First-principles data

Calculations on a Zn atom (bonded to 4 O; 2.40 Å from the defect) at interstitial H (charge -1; as a hydroxyl; nearest metals Zn at 2.4 Å, Zn at 2.4 Å, Zn at 2.5 Å, In at 2.7 Å and Ga at 2.8 Å) in InGaZnO₄ in the amorphous state with r2SCAN (remark: not checked against measurements; a learned potential made the glass; metals trap two of the electrons, and in HSE06 such forms are almost never as stable as charge +1; includes a lasting rearrangement of the glass; without the cell's charged background, about 0.2 eV higher per unit of positive charge; with the core hole its sign may differ) yield a Zn 1s binding energy shift without final-state effects, relative to the Zn average in the defect-free film of 0.01 eV and an initial-state Zn 1s core-level binding energy shift relative to the same atom in the defect-free structure of 0.43 eV.